Simulation summary

Al on Si's site next to Al on Si's site in 4H-SiC (P63mc) (on the hexagonal site of Si and the hexagonal site of Si, net spin 1 μB at charge -1 and 0 μB at charge -2) was studied in DFT (r2SCAN) (remark: the pair isn't bound at some charges; such values missed their lab check), where its emission bandwidth at 0 K for electron capture by a center of charge -1 equals 0.35 eV and its emission bandwidth at 0 K for hole capture by a center of charge -2 equals 0.27 eV.